When a substitutional P impurity at the O site (P_O) (site 1 of 3) in n = 2 Ruddlesden–Popper Sr₃Ti₂O₇ (1-in-28 replacement) is calculated with GGA-PBEsol, the M_tot per cell is 1 μ_B and the maximum atom-resolved spin moment is 0.396 μ_B.
When the neutral Ta vacancy (V_Ta) in tetragonal Ta₂WSi₂ (space group P4/mbm) (30-atom simulation cell, with respect to the elemental phases) is calculated with GGA-PBEsol, the formation energy is 1.81 eV.
When the (100) surface of monoclinic V₂GeO₆ (space group C2/m) (20.6 Å thick layer) is calculated with HSE, the workfunction is 7.04 eV.
We ran optB86b-vdW on trigonal V₂W₆CN₇ (space group P3m1) and found that its DOS within ~0.4 eV of E_F is 0.448 states/eV per atom.